| Crystal | System | Functional | Remark | Result |
|---|---|---|---|---|
| bilayer of GaSe-type Ga2SSe (S-Ga-Ga-Se from the bottom) on GaSe midway between AbbA BaaB and AbbA CbbC stacking | site order bottom to top, uppercase = anion, coherently strained layers | HSE06-D3(BJ) on r²SCAN+rVV10 geometries | not checked against measurements; sensitive to the layer spacing, which this method didn't relax | energy relative to AbbA BaaB stacking 17.56 meV per unit cell |
| antiparallel bilayer of GaSe-type GaTe midway between AbbA BaaB and AbbA CbbC stacking | stacking listed bottom to top, anions in uppercase | optB86b-vdW | not checked against measurements; sensitive to the choice of valence shells | energy relative to AbbA BaaB stacking 17.97 meV per unit cell; interlayer spacing d (between the facing atomic planes) 3.550 Å |
| bilayer of GaSe-type GaInSe2 (Se-In-Ga-Se from the bottom) on GaSe-type GaInSe2 (Se-Ga-In-Se from the bottom) with its upper layer shifted 5/12 of the cell's long diagonal from AbbA AccA stacking | sites lettered from the bottom, anions in capitals, AbbA BaaB is at 1/3 | r²SCAN+rVV10 | not checked against measurements | energy relative to AbbA BaaB stacking 8.39 meV per unit cell; interlayer spacing d (between the facing atomic planes) 3.267 Å |